[r2SCAN+U] rhombohedral La2CoAlO6 (space group R-3): mean longitudinal optical phonon energy = 64 meV